Calculated properties

α-Al2O3 [R-3c], C on Al's site next to interstitial O, charge +2, spin 1/2, about C1 symmetry, nucleus: O with 1 O at 1.40 Å and 1 C at 1.41 Å, part of the defect, 2.08 Å from the atom with the most spin by DD-PBE0 on HSE06 geometries => isotropic ¹⁷O hyperfine coupling a -155 MHz, axial ¹⁷O hyperfine coupling b (A∥ = a + 2b) -13.1 MHz, net spin on the atom (in its Voronoi cell) 0.075 electrons